According to PET-OMat-S (machine-learned potential), Li4LaNbN4 in P2/m has a lowest zone-center optical phonon frequency (negative if imaginary) of -241.9 cm^-1.
According to PBE, a sheet of VSe2 (+1% biaxial strain in its plane) has a lowest zone-center optical phonon frequency (negative if imaginary) of 115.3 cm^-1.
At the PBE level, In2Al2PSb3 in #160 shows a lowest zone-center optical phonon frequency (negative if imaginary) of 29.07 cm^-1.
At the PET-OMat-S (machine-learned potential) level, Mn2GaAl2Si in P4mm shows a lowest zone-center optical phonon frequency (negative if imaginary) of 139.6 cm^-1.